{"compound": "NaLa2TlSe4", "space_group": "P2/m", "method": "hybrid DFT (HSE06)", "formation energy from the elements [eV/atom]": -1.78}